Simulation summary

Crystal & Symmetry & Functional & Formation energy [eV/atom] & experimental value \\
\hline
CCl2Sc2 & R-3m & vdW-DF3-opt2 & -1.75 & - \\
BrHg & I4/mmm & HSE06+D3 & -0.49 & formation enthalpy = -206.7 kJ/mol for Hg2Br2 (298 K) \\
As4Ba4CdHg & Cm & r2SCAN & -1.12 & - \\
CdSSe2Si & C2/m & r2SCAN & -0.68 & - \\
BaBi2Li2 & I4/mmm & r²SCAN+rVV10 & -0.83 & - \\
CoFeScSn & F-43m & r2SCAN & -0.17 & - \\
Cd3TeO6 & P21/c & r2SCAN & -1.31 & - \\
Na7SbS6 & R3 & r2SCAN & -1.04 & - \\
GaInPS & P-3m1 & r²SCAN+rVV10 & -0.55 & - \\
Hf2S6Zr & C2/m & r2SCAN & -1.80 & - \\
LiO4RbW & P31c & r2SCAN & -2.40 & - \\
HO3Ta & Ima2 & r²SCAN+rVV10 & -2.47 & - \\